methylated amorphous SiO2 (a model of SiOCH), with 2.8 Si-CH3 and 1.4 OH per nm², reaction O-H* + Co(iPr-amd)2 → O-Co(iPr-amd)* + HiPr-amd (Co(iPr-amd)2 = bis(N,N'-diisopropylacetamidinato)cobalt), 1.45 nm² cell by r²SCAN+rVV10 (remark: one patch of a glass that a learned potential made; the slab may have a lower form) → length of the new Co-O bond in the product 1.80 Å